AlAuScZn, film with its surfaces parallel to the (110) planes, approximately 9 Å thick, with Cd on the outermost Zn sites by r2SCAN -> density of states N(E) averaged over approximately EF ± 0.2 eV 0.370 states/eV per atom